First-principles data

Calculations on hexagonal CoIrTa(10-10) (P63/mmc, No. 194) (7.3 Å thick film) with N12 yield a calculated VBM–CBM gap of 0.00 eV. Calculations on a gold substitutional on iridium (site 1 of 2) in tetragonal Al2NiIr2MnTi2 (P-4m2, No. 115) (on 1 of 8 sublattice sites) with DFT-r2SCAN yield a unit-cell edge length a of 4.213 Å, a unit-cell edge length c of 6.076 Å, a doped-site bond distance d_avg, averaged over the 8 nearest neighbours of 2.639 Å and a change in average atomic volume of 0.866 %. With DFT-PBEsol, we obtain for triclinic BiInRb2Br5Cl (P1, No. 1) a hole effective mass mh* harmonically averaged over directions of 0.203 m₀ and a mixing enthalpy with respect to R3 Rb2InBiCl6 and R3 Rb2InBiBr6 of 0.318 meV/atom. With DFT (LDA), we obtain for a (0001) film of CoRu4 (t_film ≈ 11 Å, surface ∥ parent {111}_cubic) a calculated VBM–CBM gap of 0.00 eV.